We ran SevenNet-l3i5 (machine-learned potential) on K<sub>3</sub>F<sub>2</sub>Br (Immm) and found that its volume is 26.5 Å³/atom.